{"formula": "amorphous Ga-Zn oxide (Ga:Zn = 1:5)", "case": "O atom (bonded to 1 Ga and 3 Zn at 1.90 to 2.13 Å), defect-free, quenched sample 7", "xc": "r²SCAN", "remark": "such values missed their lab check; a learned potential made the glass", "oxygen-17 quadrupolar coupling C_Q [MHz]": -3.82, "η_Q": 0.65}